optPBE-vdW run on CaCu2Sn2 (C2/m, No. 12) finished: density of states within about 0.4 eV of the Fermi energy = 0.370 states/eV per atom
PBEsol run on TiSeS (P-4m2, No. 115), SL with (m, n) = (2, 2) finished: density of states within about 0.4 eV of the Fermi energy = 0.299 states/eV per atom
r2SCAN-L run on HfTiGe (P4/nbm, No. 125), SL with (m, n) = (2, 2) (remark: doubtful: the average over energy may be far from the value at the Fermi level itself, and can even change the other way) finished: density of states within about 0.4 eV of the Fermi energy = 0.528 states/eV per atom
r2SCAN+rVV10 run on TaSeS (Cm) finished: density of states within about 0.4 eV of the Fermi energy = 0.455 states/eV per atom